Compound  Symmetry  Method  Width of the energy window containing the central 80% of the filled gold d-orbital weight [eV]
hexagonal LaAuPb  P6_3mc  r2SCAN meta-GGA  1.24